formula & space group & system & method & remark & result \\
\hline
WSnS$_2$Se$_2$ & P-3m1 & - & rVV10 & without LO-TO splitting & ω$_{max}$(Γ) 344 cm⁻¹ \\
KAg$_2$YCl$_6$ & R-3 & - & r2SCAN & without LO-TO splitting & ω$_{max}$(Γ) 254 cm⁻¹ \\
Fe$_2$IrZn & P4/mmm & - & SevenNet-0 (machine-learned potential) & without LO-TO splitting & ω$_{max}$(Γ) 202 cm⁻¹ \\
TiSnSe$_4$ & P222$_1$ & - & r2SCAN & - & theoretical minimum direct band gap 1.487 eV \\
CaInAlCl$_5$F & P1 & - & PBEsol & - & average volume per atom 25 Å^3/atom \\
BaScCuS3 & Cmcm & - & vdW-DF2 & doubtful: it includes the strain energy of another functional's geometry & E$_{form}$ -1.9 eV per atom \\
CdBi$_2$SiN$_4$ & I-42m & external pressure of 10 GPa & PBEsol & - & average DOS within approximately ±0.2 eV of the Fermi level 0.110 states/eV per atom \\
Pb$_4$ZnSe$_2$Te$_3$ & R3m & - & r2SCAN & - & electron effective mass m* 0.22 mₑ \\